Computed values

At the r²SCAN level, SrNi4In [#216] shows a saturation magnetisation μ_0M_s of 0.10 T and a spin polarization ratio at the Fermi level of -41 %.

At the r²SCAN level, Y2NiSn3 [Cm] shows an atomic volume of 23.2 A^3/atom.

According to r²SCAN, LuPtAl [Pnma] has a Pt–Al nearest-neighbor distance of 2.57 Å and a Lu–Pt nearest-neighbor distance of 2.81 Å.

According to r²SCAN, MgRuSi2 [#63] has a heat of formation of -0.41 eV atom⁻¹.

According to r2SCAN+rVV10 shifted to the HSE06 gap, InHCl4 [#15] has an E_onset (direct absorption, α = 1/μm) of 5.19 eV, a computed absorption onset energy minus bandgap of 0.07 eV, an E_onset (direct absorption, α = 10/μm) of 5.53 eV, an α_direct at λ = 589 nm of 0.00 per μm and an ideal PCE at 0.5 μm absorber thickness (direct transitions only) of 0.0 %.

At the r²SCAN level, B2 GdAg shows a free-carrier plasma frequency of 4.38 eV, a Fermi velocity vF (rms) of 5.61 ×10⁵ m/s and a ρ·λ of 15.1 ×10⁻¹⁶ Ω m².

According to r²SCAN, BaCd(CO3)2 [#148] has an atomic volume of 13.9 A^3/atom.

At the r²SCAN level, NpIr2Si2 [#129] shows a Si 3p orbital occupancy per atom of 2.7 and a DOS-weighted average of E − EF over occupied Si 3p states of -4.26 eV.